Simulation summary

1. amorphous In2O3, O atom (bonded to 3 In; to 4 In without the defect; 2.99 Å from the defect) at an O vacancy holding one H (charge +1; as H on metal; the missing O was bonded to 4 In; nearest metals In at 2.2 Å, In at 2.2 Å, In at 2.4 Å, In at 2.6 Å and In at 3.6 Å): LAK on r2SCAN geometries (remark: such values missed their lab check; a learned potential made the glass; includes a lasting rearrangement of the glass) ¹⁷O C_Q 5.11 MHz
2. EtSH adsorbed on bare α-MoO3(010), associative (non-dissociative) adsorption at 0.77 nm⁻²: r2SCAN+rVV10 (remark: the gap nearly closes, so it's sensitive to the cell and method) sum of the net atomic Bader charges over the adsorbate 0.13 e, VL shift upon adsorption -0.22 eV
3. InGaZnO4 in a low-density amorphous state at 5.53 g/cm³, O atom (bonded to 4 In; 3.49 Å from the defect) at interstitial H (charge +1; as a hydroxyl; nearest metals In at 2.6 Å, In at 2.6 Å, In at 2.7 Å, Ga at 2.8 Å and Ga at 2.8 Å): r²SCAN (remark: not checked against measurements; a learned potential made the glass; includes a lasting rearrangement of the glass; without the cell's charged background, about 0.2 eV higher per unit of positive charge; with the core hole its sign may differ) initial-state ΔBE(O 1s) vs. the O mean in the defect-free film 0.23 eV, ΔE_B(O 1s, initial state) with respect to the same site in the defect-free cell 0.18 eV
4. CH3CH2OH adsorbed on Ni(111): rev-vdW-DF2 (remark: this method missed its lab check on binding energies) adsorption free energy in the harmonic approximation at 200 °C and 10 Pa 0.55 eV, adsorption free energy in the harmonic approximation at 300 °C and 10 Pa 0.79 eV, adsorption free energy in the harmonic approximation at 400 °C and 10 Pa 1.02 eV
5. tetragonal ordered Ge0.25Si0.75 (P-4m2), substitutional Te impurity at the Ge site (TeGe), atomically ordered alloy, growth limit most favourable to defect formation, tellurium and germanium chemical potentials of -0.21 and 0 eV, respectively, measured from the elements: r2SCAN with HSE06 band edges (remark: not converged with the cell's size; not checked against measurements) formation energy E_f of the defect with charge 0 for a Fermi level at the top of the valence band 2.50 eV
6. Si(111) with one F bonded to every outermost Si atom, etch step (*Si)3Si• + HCl(g) → (*Si)3SiCl + H(g) (the dangling bond taking Cl from HCl), 1.15 nm^2 surface supercell: r2SCAN+rVV10 (remark: not checked against measurements) initial-state adsorption energy E_ads (negative values indicate binding) -0.24 eV, reaction energy from the separated reactants to the separated products 0.38 eV, ΔE_rxn (separated reactants → adsorbed products, before desorption) 0.35 eV, desorption energy of the gaseous reaction product 0.02 eV
7. unsupported 12-cation-layer (001) slab cleaved from ferroelectric o-Hf0.5Zr0.5O2 (Pca21), c-axis polarization, alternating hafnium and zirconium planes, uptake of 2 H2O per face, negative face gaining 1 H⁺ from the positive face, both per 26 Å² cell: r2SCAN+rVV10 (remark: not checked against measurements) percent change in the distance between cation planes 1 and 2 with respect to the bulk (counting from the positively polarized surface) -0.2 %, percent change in the distance between cation planes 2 and 3 with respect to the bulk (counting from the positively polarized surface) -0.5 %, percent change in the distance between cation planes 3 and 4 with respect to the bulk (counting from the positively polarized surface) -0.2 %, percent change in the distance between cation planes 4 and 5 with respect to the bulk (counting from the positively polarized surface) -0.1 %, percent change in the distance between cation planes 5 and 6 with respect to the bulk (counting from the positively polarized surface) -0.1 %, percent change in the distance between cation planes 6 and 7 with respect to the bulk (counting from the positively polarized surface) -0.1 %
8. Si(OSiH3)F2-OSiH3 + 2 HF reaction (aqueous, Si-O cleavage, SiO2 cluster model), associative route in 1 M pre-associated etchant with 3 extra explicit solvent waters: r2SCAN-D4/SMD//B3LYP-D4 (remark: this method missed its lab check) Gibbs free energy of the reactant complex relative to the separated reactants at 25 °C 30.2 kJ/mol, Gibbs free energy of the first transition state (Si-F bond formation) relative to the separated reactants at 25 °C 37.1 kJ/mol, G_rel of the 1st intermediate (adduct, T = 25 °C, referenced to separated reactants) 24.1 kJ/mol, Gibbs free energy of the second intermediate (adduct) relative to the separated reactants at 25 °C 38.9 kJ/mol, free energy of the third transition state (Si-O bond breaking) with respect to the isolated reactants at 25 °C 48.3 kJ/mol, Gibbs free energy of the product complex relative to the separated reactants at 25 °C 7.9 kJ/mol
9. the gas-phase dissociative ionization e⁻ + PtOBr → PtBr + O⁺ + 2 e⁻: ωB97M-V//ωB97X-D3(BJ) (remark: not checked against measurements; a ground state's spin is unsure; spin-contaminated) thermodynamic threshold energy at 0 K 17.31 eV
10. F at the Mo Σ3 (111) symmetric tilt GB with [1-10] tilt axis (bcc), preferred interstitial site, areal solute density 1/0.69 nm⁻²: r²SCAN (remark: this method missed its lab check) segregation energy from substitutional solution in bulk molybdenum (negative when the solute is bound) -2.43 eV
11. α-cristobalite SiO2(101) with 4.9 single silanols per nm², reaction O-WCl4* + H2O → O-WCl3(OH)* + HCl (co-reactant's ligand exchange; following O-H* + WCl5 → O-WCl4* + HCl; the grafted W is bonded to one O and one OH of the surface), 1.63 nm² cell: transition-state theory on rev-vdW-DF2//r2SCAN+rVV10 (remark: r2SCAN+rVV10 missed its lab check on barriers; the products lie above the transition state; the saddle may be that of another motion) base-10 logarithm of the per-site rate (s⁻¹, per free site) of barrier crossing from the gas at 1 Torr and 300 °C 4.4, base-10 logarithm of the per-site rate (s⁻¹, per free site) of barrier crossing from the gas at 1 Torr and 400 °C 4.1, lg(k/s⁻¹), adsorbed state → TS, at 100 °C 0.5, lg(k/s⁻¹), adsorbed state → TS, at 200 °C 3.2, lg(k/s⁻¹), adsorbed state → TS, at 300 °C 5.0, lg(k/s⁻¹), adsorbed state → TS, at 400 °C 6.2
12. amorphous In-Ga-Zn oxide (In:Ga:Zn = 1:3:2), O atom (neighbours Ga at 1.80 Å (which has 4 O), Zn at 1.96 Å (4 O), Zn at 2.00 Å (4 O)), defect-free, quenched sample 4, 1 eV broadening, energy scale calibrated to ZnO's measured peak: LAK with a full core hole on r2SCAN geometries (remark: not checked against measurements; a learned potential made the glass) O K-edge XAS peak cross-section (1st of 4 peaks) 1.14 Mb, peak absorption cross section at the oxygen K edge (2nd peak out of 4) 0.44 Mb, oxygen K-edge X-ray absorption cross section at peak 3 of 4 0.49 Mb, O K-edge XAS intensity at the top of peak 4 of 4 (as a cross section) 0.37 Mb
13. gas-phase dissociation Si(vinyl)Cl2⁺ → SiCl2⁺ + C2H3: ωB97M-V//ωB97X-D3(BJ) (remark: not checked against measurements) D(0 K) 4.88 eV
14. one Ir adatom on free-standing monolayer 1H-MoS2 with a 21.8° pentagon/heptagon tilt grain boundary (S-S bonded): RPBE on r2SCAN+rVV10 geometries (remark: the same calculation in r2SCAN+rVV10 missed its lab check) −ΔE_ads at the most stable site, relative to the free atom 6.42 eV, ΔE_min (ref. adatom on pristine sheet) -3.97 eV
15. H-covered 4H-SiC(0001) with bilayer steps, reaction H(g) + H* → H2(g) (abstraction by a radical) at a surface C atom at a step's edge, 2.62 nm² cell: ωB97M-V//r2SCAN+rVV10 with a CCSD(T) cluster correction (remark: not checked against measurements) binding energy before reaction (negative if bound) 0.01 eV, reaction energy from separated reactants to separated products -0.07 eV, ΔE_rxn from the separated reactants to the adsorbed products, prior to desorption -0.14 eV, energy cost of desorbing the gaseous product from the surface 0.07 eV
16. B in place of one Al atom 2.3 Å below the Al-terminated θ-CuAl2(001) surface, B relaxes off the site: RPBE on rescaled rev-vdW-DF2 geometries (remark: the same calculation in rev-vdW-DF2 missed its lab check on pure metals; metastable, as a structure with a displaced host atom lies lower) substitution energy of B for Al (B referenced to gas-phase BH3 minus 3/2 H2, Al to solid Al) 1.16 eV
17. O interstitial in a stack of amorphous HfO2 between two TiN(001) electrodes, d = 1.9 Å from the electrode's outermost plane, interface 2, 8.6×10¹³ cm^-2: HSE (remark: one site in one model; the defect moves or rebonds away from this site) number of electrons donated to the metal gate by the defect, Bader partitioning -0.86, atoms-in-molecules (AIM) net charge on the oxygen atom -1.32 e
18. reaction Nb(CH3O)5(g) + Si2Cl6(g) + 1/2 H2(g) → NbSi2(s) + 5 HCHO(g) + 6 HCl(g): optB88-vdW//rev-vdW-DF2 (remark: this method missed its lab check, putting depositions too far uphill) electronic energy of reaction 12.59 eV, Δ_rG at 200 °C, p_i = 1 bar for every gas 5.96 eV, Δ_rG at 300 °C, p_i = 1 bar for every gas 4.79 eV, Δ_rG at 400 °C, p_i = 1 bar for every gas 3.63 eV
19. interstitial O at the asymmetric 22° grain boundary (10 -9 -1 7)/(5 -11 6 7) in hcp Ru, site ranked 1 of 136 from the most stable by a learned potential, 0.84 solute atoms per nm²: r2SCAN + Landauer transport (remark: this method missed its lab check on pure metals' clean boundaries) segregation-induced change in GB specific resistance 0.040 fΩ m², ASR (area-specific resistance) 0.703 fΩ m², average reflection probability R for electrons incident from the (10 -9 -1 7) grain 52.2 %, average reflection probability R for electrons incident from the (5 -11 6 7) grain 53.3 %, ballistic Landauer conductance per unit area 0.7508 ×10¹⁵ S/m²
20. HNEtMe adsorbed on bare monoclinic HfO2(-111), associative (non-dissociative) adsorption at 0.76 nm⁻²: rev-vdW-DF2//r2SCAN+rVV10 E_ads (negative for stable adsorption) -1.48 eV
21. an interstitial N2 molecule in amorphous In-Zn oxide (In:Zn = 5:1), at a site beside a void where it rests at charge 0 as an N2 molecule, with N bonded to no metal, and N bonded to no metal, Fermi level at the conduction band minimum, against N2 gas: DD-PBE0 (remark: a learned potential made the glass; not checked against measurements; without dispersion; one site in one model) formation energy of the defect in the 0 charge state 1.59 eV
22. carbon interstitial impurity at the Σ3 (112)[1-10] symmetric tilt grain boundary of CsCl-type RhAl, areal solute density 1/0.87 nm⁻²: r²SCAN (remark: not checked against measurements) ΔW_sep per solute atom (Rice-Wang), solute at the most stable site of either fracture surface, negative for embrittlement -1.07 eV, change in the Griffith work of interfacial separation due to the solute (most stable site on either fracture surface) -0.20 J/m², energy to transfer the solute from an interstitial site in bulk RhAl to its most stable site on either fracture surface -3.12 eV
23. Fe:Hf0.5Zr0.5O2 in the antipolar Pbca phase, 18.8 cation% Fe, with compensating V_O on 4.69% of O sites, zero stress, one Hf13Zr13Fe6O61 special quasirandom structure (SQS): r2SCAN+rVV10 effective coordination of Fe atoms 5.1, mean bond distance of Fe to its bonded neighbours 2.004 Å, effective coordination of Hf atoms 6.6, mean bond distance of Hf to its bonded neighbours 2.126 Å, effective coordination of Zr atoms 6.6, mean bond distance of Zr to its bonded neighbours 2.134 Å
24. HfCl4 adsorbed on bare WC(0001), ending in W, coverage 1.14 per nm², reacted: split into HfCl2 (on W) and 2 × Cl (on W), 2 Hf-Cl bonds opened: vdW-DF2 (remark: the same calculation in r2SCAN+rVV10 missed its lab check; other products may be lower) reactive chemisorption energy, gas-phase reference (negative = exothermic) -1.18 eV
25. Ba:HfO2 in the antipolar Pbca phase, 3.12 cation% Ba, with compensating V_O on 1.56% of O sites, epitaxially strained to the (111) plane of the polar phase at 0% biaxial strain, in its own lowest-energy orientation, single Hf31BaO63 SQS: LDA (remark: not checked against measurements) ΔE vs. polar Pca21 film -17.1 meV per formula unit
26. ZrO2 in the polar orthorhombic Pca2_1 structure with Sc replacing 6.25% of the cations and O vacancies on 1.56% (compensating) and 3.12% (uncompensated) of the O sites, σ = 0, Zr30Sc2O61 SQS (one configuration), monodomain, direction 1 = longest axis, direction 3 = +P defined from the fluorite structure: GGA-PBEsol (remark: not checked against measurements) C44 73 GPa, C55 76 GPa, C66 104 GPa
27. P_Ni substitutional defect in the first atomic layer of the Ni-terminated δ-Ni2Si(100) surface, indexed with b < a < c: r2SCAN+rVV10 on rescaled rev-vdW-DF2 geometries (remark: the same calculation in rev-vdW-DF2 missed its lab check on pure metals; the clean slab may be magnetic; metastable, as the impurity lies lower away from the site) formation energy of substitutional P on the Ni site relative to PH3(g) − 3/2 H2(g) and ferromagnetic Ni(s) -0.43 eV
28. the reactant complex of the gas-phase oxidative addition RhCl(CO) + N2H4 → Rh(NH2)2Cl(CO), triplet: ωB97X-D3(BJ) internuclear distance R(N-N) of the bond that undergoes scission 1.43 Å, MBO of the breaking N–N bond 1.05, Rh–N distance for the shorter bond formed in the reaction 2.29 Å, Rh–N bond order (Mayer) for the shorter of the bonds formed in the reaction 0.33, bond distance d_Rh–N of the longer bond created by the reaction 3.03 Å, MBO of the longer Rh–N bond formed by the reaction 0.03
29. a-In-Ga-O (cation ratio In:Ga = 1:5), O atom (bonded to 3 Ga; 3.80 Å from the defect) at interstitial H (charge -1; as a hydroxyl; nearest metals Ga at 2.5 Å, Ga at 2.5 Å, Ga at 2.7 Å, Ga at 3.0 Å and Ga at 3.1 Å): LAK on r2SCAN geometries (remark: such values missed their lab check; a learned potential made the glass; metals trap two of the electrons, and in HSE06 such forms are almost never as stable as charge +1; includes a lasting rearrangement of the glass) ¹⁷O C_Q 3.82 MHz
30. tetragonal (P42/nmc) Hf0.5Zr0.5O2 with Zn on 3.12% of the cation sites and compensating vacancies on 1.56% of the O sites, stress-free, one quasi-random Zr16Hf15ZnO63 cell: r²SCAN (remark: not checked against measurements) calculated band gap E_g (counting any defect levels) 4.56 eV
31. [PbF(H2O)3]⁺(aq), distorted seesaw, singlet: B3LYP-D4/C-PCM with no outer waters r(O–H) for the most positive H 0.972 Å, ZPVE 187.9 kJ/mol, CN(Pb) 4
32. Ca/Si co-substituted wurtzite AlN with cation-site fractions of 16.7% Ca and 16.7% Si, (0001) growth plane, -3% biaxial strain, disorder represented by a single quasi-random Al32Ca8Si8N48 supercell: GGA-PBEsol (remark: not checked against measurements) unit-cell edge length a 3.092 Å, lattice parameter c 5.186 Å